First-principles data

| Formula | System | Functional | Remark | Result |
|---|---|---|---|---|
| wurtzite GaN with Sc on 25% of the cation sites | (0001) film at +3% biaxial strain, one quasi-random Ga36Sc12N48 cell, uniform polarization reversal through the layered hexagonal structure | LDA | not checked against measurements | switching barrier 224.3 meV per formula unit; energy of the reversed state relative to the start, with the dopants left in place 2.6 meV per formula unit |
| wurtzite AlN with Sc on 33.3% of the cation sites | (0001) film at -3% biaxial strain, one quasi-random Al32Sc16N48 cell, lowest unconstrained path found for polarization reversal in 48 formula units | r2SCAN+rVV10 | not checked against measurements | switching barrier 68.8 meV per formula unit |
| polar orthorhombic (Pca21) Hf0.5Zr0.5O2 with Dy on 6.25% of the cation sites and compensating vacancies on 1.56% of the O sites | stress-free, one quasi-random Hf15Zr15Dy2O63 cell, uniform polarization reversal with the polar and spacer layers swapping roles | r²SCAN | not checked against measurements | switching barrier 48.0 meV per formula unit; energy of the reversed state relative to the start, with the dopants left in place 16.2 meV per formula unit; spontaneous polarization (half the charge switched along c) 46.6 μC/cm² |
| ZrO2 (polar orthorhombic Pca2₁) doped with Co on 3.12% of the cation sublattice and charge-balanced by vacancies on 1.56% of O sites | zero stress, single Zr31CoO63 SQS cell, homogeneous polarization switching with polar and spacer layers interchanged | LDA | not checked against measurements | switching barrier 39.5 meV per formula unit; energy of the reversed state relative to the start, with the dopants left in place 22.1 meV per formula unit; spontaneous polarization (half the charge switched along c) 52.8 μC/cm² |
| silicon-doped wurtzite GaN (6.25% of the cation sites) with 2.08% compensating cation vacancies | zero stress, single Ga44Si3N48 SQS, lowest-energy unconstrained switching path found, 48 f.u. reversed | r2SCAN+rVV10 | not checked against measurements | switching barrier 97.8 meV per formula unit |
| Al,F-codoped polar orthorhombic HfO2 (Pca2₁) with Al on 6.25% of cation sites and F on 3.12% of anion sites | zero stress, single Hf30Al2O62F2 SQS cell, homogeneous polarization switching with polar and spacer layers interchanged | r2SCAN+rVV10 | not checked against measurements | switching barrier 68.2 meV per formula unit; energy of the reversed state relative to the start, with the dopants left in place 31.9 meV per formula unit; spontaneous polarization (half the charge switched along c) 46.0 μC/cm² |
| Hf0.5Zr0.5O2 (polar orthorhombic Pca2₁) doped with Y on 6.25% of the cation sublattice and charge-balanced by vacancies on 1.56% of O sites | ε = 0% (biaxial), (111) film, Hf15Zr15Y2O63 SQS supercell, uniform P reversal along the tetragonal-mediated path | HSE06 on r2SCAN+rVV10 geometries | not checked against measurements | switching barrier 46.9 meV per formula unit |
| polar orthorhombic (Pca21) Hf0.5Zr0.5O2 with Ce on 6.25% of the cation sites | (111) film at 0% biaxial strain, one quasi-random Hf15Zr15Ce2O64 cell, uniform polarization reversal with oxygen crossing the cation planes, through Pbcm | HSE06 on r2SCAN+rVV10 geometries | not checked against measurements | switching barrier 179.6 meV per formula unit |
| ZrO2 (Pca2₁) doped with Ce at 6.25% of the cation sublattice | zero stress, single Zr30Ce2O64 SQS, lowest-energy unconstrained switching path found, 32 f.u. reversed | GGA-PBEsol | not checked against measurements | switching barrier 29.8 meV per formula unit |
| polar orthorhombic (Pca21) Hf0.5Zr0.5O2 with Sn on 6.25% of the cation sites and uncompensated vacancies on 1.56% of the O sites | stress-free, one quasi-random Hf15Zr15Sn2O63 cell, lowest unconstrained path found for polarization reversal in 32 formula units | r²SCAN | not checked against measurements; may be too low; the saddle is unconfirmed; a path that begins at a vacancy wasn't tried | switching barrier 45.9 meV per formula unit |
| polar orthorhombic (Pca21) Hf0.5Zr0.5O2 with Ge on 3.12% of the cation sites and uncompensated vacancies on 1.56% of the O sites | stress-free, one quasi-random Zr16Hf15GeO63 cell, uniform polarization reversal with the polar and spacer layers swapping roles | HSE06 on r2SCAN+rVV10 geometries | not checked against measurements; may be too low, as this method's own top may lie elsewhere; another path to the same state is lower | switching barrier 52.4 meV per formula unit |
| polar orthorhombic (Pca21) ZrO2 with Sn on 3.12% of the cation sites | stress-free, one quasi-random Zr31SnO64 cell, lowest unconstrained path found for polarization reversal in 32 formula units | GGA-PBEsol | not checked against measurements | switching barrier 38.2 meV per formula unit |
| Hf0.5Zr0.5O2 (polar orthorhombic Pca2₁) doped with Ga on 6.25% of the cation sublattice and charge-balanced by vacancies on 1.56% of O sites | (001) epitaxial film, +1% biaxial strain, alloy modeled by one Hf15Zr15Ga2O63 SQS, polarization reversal of 32 formula units along the lowest path found without constraints | HSE06 on r2SCAN+rVV10 geometries | not checked against measurements; the path passes a structure below both polar states | switching barrier 9.7 meV per formula unit |
| ZrO2 (polar orthorhombic Pca2₁) doped with Pb on 3.12% of the cation sublattice and charge-balanced by vacancies on 1.56% of O sites | zero stress, single Zr31PbO63 SQS, lowest-energy unconstrained switching path found, 32 f.u. reversed | r²SCAN | not checked against measurements | switching barrier 38.7 meV per formula unit |
| wurtzite AlN with La on 8.33% of the cation sites, with the dopants filling adjacent basal planes in turn | stress-free, Al44La4N48 cell, lowest unconstrained path found for polarization reversal in 48 formula units | LDA | not checked against measurements | switching barrier 73.1 meV per formula unit |
| polar orthorhombic (Pca21) Hf0.5Zr0.5O2 with Zn on 6.25% of the cation sites and compensating vacancies on 3.12% of the O sites | stress-free, one quasi-random Hf15Zr15Zn2O62 cell, uniform polarization reversal with the polar and spacer layers swapping roles | r2SCAN+rVV10 | not checked against measurements | switching barrier 51.0 meV per formula unit; energy of the reversed state relative to the start, with the dopants left in place 38.4 meV per formula unit; spontaneous polarization (half the charge switched along c) 45.0 μC/cm² |
| polar Pca2₁ HfO2 with cation-site fractions of 6.25% Lu and 6.25% Ta | unstressed, one Hf28Lu2Ta2O64 SQS, uniform polarization inversion, polar → tetragonal → reversed polar | r2SCAN+rVV10 | not checked against measurements | switching barrier 81.6 meV per formula unit; energy of the reversed state relative to the start, with the dopants left in place -2.7 meV per formula unit; spontaneous polarization (half the charge switched along c) 54.0 μC/cm² |
| Hf0.5Zr0.5O2 (polar orthorhombic Pca2₁) doped with Ca on 3.12% of the cation sublattice and charge-balanced by vacancies on 1.56% of O sites | ε = +1% (biaxial), (001) film, Zr16Hf15CaO63 SQS supercell, uniform P reversal along the tetragonal-mediated path | LDA | not checked against measurements; the tetragonal structure is no minimum here, so the path may pass by others | switching barrier 48.3 meV per formula unit; energy of the reversed state relative to the start, with the dopants left in place 14.4 meV per formula unit; spontaneous polarization (half the charge switched along c) 49.0 μC/cm² |
| wz-Al0.67Sc0.33N with a cation-site La concentration of 8.33% | zero stress, single Al28Sc16La4N48 SQS, homogeneous polarization switching via the nonpolar h-BN-like phase | r2SCAN+rVV10 | not checked against measurements | switching barrier 151.6 meV per formula unit; energy of the reversed state relative to the start, with the dopants left in place 11.4 meV per formula unit; spontaneous polarization (half the charge switched along c) 104.3 μC/cm² |
| Ca/Si co-substituted wurtzite AlN with cation-site fractions of 16.7% Ca and 16.7% Si | zero stress, single Al32Ca8Si8N48 SQS, homogeneous polarization switching via the nonpolar h-BN-like phase | r²SCAN | not checked against measurements | switching barrier 330.4 meV per formula unit; energy of the reversed state relative to the start, with the dopants left in place -8.0 meV per formula unit; spontaneous polarization (half the charge switched along c) 127.2 μC/cm² |
| ZrO2 (Pca2₁) doped with Si at 6.25% of the cation sublattice | (001) epitaxial film, -3% biaxial strain, alloy modeled by one Zr30Si2O64 SQS, polarization reversal of 32 formula units along the lowest path found without constraints | r2SCAN+rVV10 | not checked against measurements; the path passes a structure below both polar states | switching barrier 16.7 meV per formula unit |
| Ce-doped o-HfO2 (Pca2₁) at 6.25% of the cation sites, with the dopants layered in successive adjacent cation planes perpendicular to b | stress-free conditions, Hf30Ce2O64 computational cell, 32 formula units reversing polarization by the lowest-barrier unconstrained path located | LDA | not checked against measurements | switching barrier 60.5 meV per formula unit |
| wurtzite AlN with Sc on 50% of the cation sites, with the dopants confined to every second basal plane | stress-free, Al24Sc24N48 cell, lowest unconstrained path found for polarization reversal in 48 formula units | r2SCAN+rVV10 | not checked against measurements | switching barrier 68.8 meV per formula unit |
| polar orthorhombic (Pca2_1) ZrO2, Ga on 3.12% of cation sites, Sc on 3.12% of cation sites, compensating O vacancies on 1.56% of O sites | zero pressure, single Zr30GaScO63 SQS realization, uniform (no nucleation or domain walls) switching via Pbcm with through-plane O displacement past the cations | HSE06 on r2SCAN+rVV10 geometries | not checked against measurements | switching barrier 151.1 meV per formula unit |